Computed values

When a (100)-oriented surface of tetragonal LaRuAsO in P4/nmm, No. 129 (4.1 Å thick film) is calculated with MACE-MPA-0 (machine-learned potential), the surface energy γ is 1.19 J m-2.
We ran optB88-vdW on a (110)-oriented surface of tetragonal intermetallic YScRuAg in P4mm, No. 99 (4.7 Å thick film) (remark: doubtful: it includes the strain energy of another functional's geometry) and found that its surface energy γ is 1.42 J m-2.